Simulation summary

We ran r2SCAN+rVV10 on C17H13N3OS (P21/m) and found that its nearest-neighbour H–N distance is 1.02 Å, its nearest-neighbour C–H distance is 1.08 Å, its nearest-neighbour C–N distance is 1.16 Å, its nearest-neighbour C–O distance is 1.33 Å, its smallest carbon–carbon separation d_min is 1.34 Å and its nearest-neighbour C–S distance is 1.72 Å. We ran DFT-r2SCAN on orthorhombic V2RhPt (Cmmm) and found that its elastic constant C11 is 440 GPa, its elastic constant C12 is 154 GPa, its elastic constant C13 is 51.5 GPa, its elastic constant C22 is 408 GPa, its elastic constant C23 is 156 GPa and its elastic constant C33 is 439 GPa. We ran DFT-r2SCAN on tetragonal Ba2Ag4Zn3Ga (P-4m2) and found that its ħω_p (intraband, unscreened) is 3.94 eV, its minimum Drude plasma frequency over polarization directions is 3.27 eV, its first (lowest) plasmon energy is 8.36 eV, its −ε_1/ε_2 at 633 nm is 0.76, its fraction of incident sunlight absorbed by an opaque specimen is 28 % and its T_vis of a 10 nm film is 29 %. When tetragonal Sc2FePdC (P4/mmm) is calculated with DFT-r2SCAN, the nearest-neighbour Fe–C distance is 1.83 Å, the nearest-neighbour Sc–C distance is 2.28 Å and the nearest-neighbour Sc–Pd distance is 2.92 Å. When triclinic MnSb3(PO4)6 (P1) is calculated with DFT-HSE06, the maximum absolute local magnetic moment on Mn (atomic-sphere integration) is 3.36 μ_B. When monoclinic BaIrSn (C2/m) is calculated with DFT-r2SCAN, the rigidity modulus is 21.9 GPa, the elastic modulus is 55.4 GPa, the negative ratio of transverse to axial strain is 0.27, the theoretical density is 8.63 g/cm³, the bulk modulus B is 37.7 GPa and the A^U is 1.8. When CoAuZn2 (P4/mmm) is calculated with DFT-r2SCAN (remark: metallic, and in good metals electrons carry most of the heat), the K/μ is 2.94, the longitudinal wave speed c_L is 4.09 km s⁻¹, the sound velocity v_T (shear mode) is 1.98 km s⁻¹, the average elastic wave velocity v_m is 2.22 km s⁻¹, the Debye temperature T_D is 276 K and the minimum lattice thermal conductivity is 0.78 W/m·K. We ran DFT-r2SCAN on monoclinic Li2CrVS4 (C2/m) and found that its effective mass of electrons along the crystallographic c axis is 1.3 mₑ, its conduction-band effective mass along b is 9.4 mₑ and its electron effective mass perpendicular to the bc plane is 23 mₑ. When monoclinic BaLa2O4 (C2/c) is calculated with DFT-r2SCAN, the hole effective mass along a direction 22° from [101] is 1.2 mₑ, the b-axis hole effective mass is 16 mₑ and the hole effective mass along a direction 17° from [10−1] is 42 mₑ. We ran DFT-r2SCAN on orthorhombic Ta5Nb6Au (Immm) and found that its elastic constant C44 is 42.5 GPa, its elastic constant C55 is 47.3 GPa and its elastic constant C66 is 47.3 GPa. When cubic NbRuRhZn (F-43m) is calculated with DFT-r2SCAN, the theoretical band gap E_g is 0.0 eV. We ran DFT-r2SCAN on orthorhombic ZrAgSn (Pnma) and found that its bare plasma frequency ω_pl is 2.76 eV, its Fermi velocity v_F (rms) is 3.97 ×10⁵ m/s, its product of resistivity and mean free path is 27.8 ×10⁻¹⁶ Ω m², its lowest free-carrier plasma energy is 2.06 eV, its largest intraband plasma frequency is 3.75 eV and its resistivity scaling figure of merit ρλ for the best axis is 15.8 ×10⁻¹⁶ Ω m². We ran DFT-r2SCAN on Zr4GaP (P4/mcc) and found that its mean Bader atomic volume of zirconium is 18.5 Å3, its mean Bader atomic volume of gallium is 21.6 Å3 and its mean Bader atomic volume of phosphorus is 20.4 Å3. We ran r2SCAN+rVV10 on trigonal TlPbDyBr6 (P-31c) and found that its number of electrons in occupied 6s states per Tl atom is 2.0, its centroid of the occupied Tl 6s PDOS (E_VBM = 0) is -3.42 eV, its number of electrons in occupied 6p states per Tl atom is 0.8, its number of electrons in occupied 6s states per Pb atom is 2.0, its centroid of the occupied Pb 6s PDOS (E_VBM = 0) is -6.47 eV and its number of electrons in occupied 6p states per Pb atom is 1.3. We ran DFT-r2SCAN on trigonal WCoP8 (P-31c) and found that its DOS(E_F) (with SOC) is 0.35 per eV per atom and its spin-orbit-corrected cohesive energy E_coh is 4.22 eV/atom. We ran r2SCAN+U on BaFe12O19 (P63/mmc) and found that its EFG tensor eigenvalue V_zz for Ba is -2.86 ×10²¹ V/m², its Ba quadrupolar asymmetry parameter η_Q is 0.00, its Ba NQCC (absolute value) is 16.3 MHz and its highest-frequency Ba NQR line is 8.15 MHz.